Computed values

NiSi(111) slab, Ni/Si-terminated, with adsorbed atomic P was studied in rev-vdW-DF2, where its net Bader charge of the adsorbate equals -0.87 e, its adsorption-induced work function change at a coverage of one adsorbate per 1.16 nm² equals 0.08 eV and its highest harmonic vibrational frequency of the adsorbate equals 296 cm-1.